DFT results

- Ga2TiO2 (P21): r²SCAN density 4.88 g/cm3, energy relative to the most stable decomposition products 202 meV atom⁻¹, cohesive energy of the solid 5.00 eV atom⁻¹, Fermi-level density of states 0.12 per eV per atom